DFT results

HISS predicts that V_In near the Al₂O₃/In-terminated InP(001) interface (IF 1, upper cation-terminated (001) InP face against Al₂O₃, depth 1.2 Å in InP, NN: 2 O, 2 P) (remark: one site in one model; a metastable level in HSE06; the defect moves or rebonds away from this site; includes a wider rearrangement of the stack; not converged with the cell's size; the same calculation in HSE06 missed its lab check) has a thermodynamic charge transition level ε(+1/0) referenced to the InP valence band maximum of 1.46 eV.